First-principles data

DFT-PBEsol run on zinc-blende GeSi [#216], substitutional Ga on the Si site, ordered model, charge -1 finished: interatomic separation r(Ga-Ge) for the 4 Ge atoms closest to Ga = 2.41 Å, spring constant along the Ga–Ge axis for each of the 4 nearest Ge atoms = 7.0 eV/Å²
DFT-HSE06 run on germanium, Ga on a lattice site, charge -1 finished: interatomic separation r(Ga-Ge) for the 4 Ge atoms closest to Ga = 2.43 Å, spring constant along the Ga–Ge axis for each of the 4 nearest Ge atoms = 7.0 eV/Å²